Calculated properties

At the r²SCAN on HSE06 geometries level, the Mg$_\text{Zn}$–Zn$_\text{Ga}$ center in monoclinic InGaZnO$_4$ (P2/m) (Ga and Zn ordered in rows, charge 0, spin 1/2, about C1 symmetry) shows a net spin on all the Ga atoms of -0.01 electrons, a net spin on all the In atoms of 0.00 electrons, a net spin on all the Mg atoms of -0.01 electrons, a net spin on all the O atoms of 0.96 electrons and a net spin on all the Zn atoms of 0.06 electrons.

According to PBEsol on HSE06 geometries, O on N's site next to a vacancy of Ga in wurtzite GaN (P63mc) (charge 0, spin 1, about Cs symmetry) (remark: the ground state is unsure) has a net spin on all the Ga atoms of 0.01 electrons, a net spin on all the N atoms of 1.99 electrons and a net spin on all the O atoms of 0.00 electrons.

At the PBEsol on HSE06 geometries level, Mg on Ga's site in β-Ga2O3 (C2/m) (charge 0, spin 1/2, on the Ga site with 6 O at a mean 2.00 Å, about C1 symmetry) shows a net spin on all the Ga atoms of -0.01 electrons, a net spin on all the Mg atoms of 0.00 electrons and a net spin on all the O atoms of 1.02 electrons.